{"formula": "CmSF", "sg": "P4/nmm", "xc": "r2SCAN meta-GGA", "volume [Å³/atom]": 17.6}